Simulation summary

PbTaO4 [P63/mmc] by r2SCAN+rVV10 -> ρ 10.19 g/cm³, energy relative to competing phases 313 meV atom⁻¹, cohesive energy (E_coh) 5.86 eV per atom, DOS at E_F 0.51 per eV per atom
VIrPt2 [Cmcm, orthorhombic] by r²SCAN -> ρ 18.29 g/cm³, energy relative to competing phases 82 meV atom⁻¹, cohesive energy (E_coh) 6.24 eV per atom, DOS at E_F 0.92 per eV per atom
B2 CeAl by r²SCAN -> ρ 5.42 g/cm³, energy relative to competing phases 63 meV atom⁻¹, cohesive energy (E_coh) 4.13 eV per atom, DOS at E_F 0.23 per eV per atom; vs measured: CeAl (rhombic, Cmcm): density = 5.411 g/cm³ (X-ray density)
BeMnCl4 [I-4] by r2SCAN+U+rVV10 -> ρ 2.43 g/cm³, energy relative to competing phases 52 meV atom⁻¹
Y12Ni2Sn3 [I4/mmm, tetragonal] by r²SCAN -> ρ 5.42 g/cm³, energy relative to competing phases 84 meV atom⁻¹, cohesive energy (E_coh) 4.45 eV per atom, DOS at E_F 0.70 per eV per atom
InCl [Fm-3m] by GGA-PBE -> ρ 3.69 g/cm³, cohesive energy (E_coh) 2.71 eV per atom; vs measured: InCl (P213): density = 4.19 g/cm³ (yellow form), cohesive energy = 2.95 eV per atom
Rh2SbTe2 [C2/m, monoclinic] by r2SCAN+rVV10 -> ρ 8.84 g/cm³, energy relative to competing phases 23 meV atom⁻¹, cohesive energy (E_coh) 4.37 eV per atom, DOS at E_F 0.42 per eV per atom
HfMo2N [P4/nmm] by r²SCAN -> ρ 11.59 g/cm³, cohesive energy (E_coh) 6.55 eV per atom, DOS at E_F 0.385 per eV per atom
titanite-type CaSi2O5 [C2/c, monoclinic] by r²SCAN -> ρ 3.64 g/cm³, energy relative to competing phases 61 meV atom⁻¹, cohesive energy (E_coh) 6.32 eV per atom
KH [Fm-3m] by r2SCAN+rVV10 -> ρ 1.50 g/cm³, energy relative to competing phases -92 meV atom⁻¹, cohesive energy (E_coh) 1.94 eV per atom; vs measured: density = 1.47 g/cm³ (B1), cohesive energy = 1.89 eV per atom
Na2Ir3CdGe4 [C222] by r²SCAN -> ρ 9.20 g/cm³, cohesive energy (E_coh) 4.27 eV per atom, DOS at E_F 0.34 per eV per atom
CaMnN2 [R-3m, rhombohedral] by r2SCAN+rVV10 -> ρ 4.79 g/cm³, energy relative to competing phases 5 meV atom⁻¹, cohesive energy (E_coh) 4.76 eV per atom
K5ScO2F4 [P-3m1] by r²SCAN -> ρ 2.98 g/cm³, cohesive energy (E_coh) 4.35 eV per atom
Au(AsF6)F2 [P-1, triclinic] by r2SCAN+D4 -> ρ 4.76 g/cm³
Cs2MgH4 [Pnma] by r²SCAN -> ρ 3.00 g/cm³, energy relative to competing phases 6 meV atom⁻¹, cohesive energy (E_coh) 2.10 eV per atom
Sr2FeRuO4 [I4/mmm, tetragonal] by r²SCAN -> ρ 5.87 g/cm³, energy relative to competing phases 202 meV atom⁻¹, cohesive energy (E_coh) 5.29 eV per atom
WFeSn [F-43m, cubic] by r2SCAN+rVV10 -> ρ 12.03 g/cm³, energy relative to competing phases 307 meV atom⁻¹, cohesive energy (E_coh) 5.29 eV per atom
Na2ZrS3 [C2/m, monoclinic] by rev-vdW-DF2 -> ρ 3.08 g/cm³
PdCl2 [Imma, orthorhombic] by r2SCAN+rVV10 -> ρ 4.46 g/cm³, energy relative to competing phases 76 meV atom⁻¹, cohesive energy (E_coh) 2.99 eV per atom; vs measured: PdCl2 (phase not stated): cohesive energy = 2.83 eV per atom (heats of formation); PdCl2 (rhombic, Pnnm): density = 4 g/cm³
Ti5W3B4N4 [Pmm2, orthorhombic] by r²SCAN -> ρ 9.27 g/cm³, cohesive energy (E_coh) 6.95 eV per atom, DOS at E_F 0.36 per eV per atom
Cs5Tl4I9 [I4/mmm] by GGA-PBE -> ρ 2.88 g/cm³, energy relative to competing phases 59 meV atom⁻¹, cohesive energy (E_coh) 2.42 eV per atom
TiVO(PO4) [C2/c, monoclinic] by r²SCAN -> ρ 3.81 g/cm³, energy relative to competing phases 56 meV atom⁻¹, cohesive energy (E_coh) 6.06 eV per atom
ThGeO4 [P4/nbm] by r²SCAN -> ρ 8.08 g/cm³, energy relative to competing phases 30 meV atom⁻¹, cohesive energy (E_coh) 6.52 eV per atom; vs measured: ThGeO4 (scheelite (α), I41/a): density = 7.98 g/cm³ (directly measured density)
Ac6NiMn5O18 [P-3, trigonal] by r2SCAN+U -> ρ 8.81 g/cm³, energy relative to competing phases 1 meV atom⁻¹
LiCu3HfS4 [P-43m, cubic] by r2SCAN+rVV10 -> ρ 4.91 g/cm³, energy relative to competing phases 69 meV atom⁻¹, cohesive energy (E_coh) 4.60 eV per atom
Se2Br [Cm] by r2SCAN+D4 -> ρ 3.86 g/cm³, energy relative to competing phases 99 meV atom⁻¹
NaVN2 [P4/nmm, tetragonal] by r2SCAN+rVV10 -> ρ 3.38 g/cm³, cohesive energy (E_coh) 4.85 eV per atom, DOS at E_F 0.007 per eV per atom
ThRh2B2 [Fddd, orthorhombic] by r²SCAN -> ρ 10.30 g/cm³, energy relative to competing phases 122 meV atom⁻¹, cohesive energy (E_coh) 6.55 eV per atom, DOS at E_F 0.51 per eV per atom
2H-BaCoO3 by r²SCAN -> ρ 6.22 g/cm³, energy relative to competing phases -67 meV atom⁻¹, cohesive energy (E_coh) 5.11 eV per atom, DOS at E_F 0.49 per eV per atom; vs measured: density = 6.1 g/cm³ (BaNiO3 type)
BaPd2Pb2 [P4/nmm, tetragonal] by r²SCAN -> ρ 9.68 g/cm³, cohesive energy (E_coh) 3.77 eV per atom, DOS at E_F 0.61 per eV per atom
Ba2LuO3Br [P4/nmm] by r²SCAN -> ρ 6.61 g/cm³, energy relative to competing phases -22 meV atom⁻¹, cohesive energy (E_coh) 5.79 eV per atom
Tl2PdF6 [P-3m1] by r²SCAN -> ρ 7.30 g/cm³, energy relative to competing phases 11 meV atom⁻¹, cohesive energy (E_coh) 3.32 eV per atom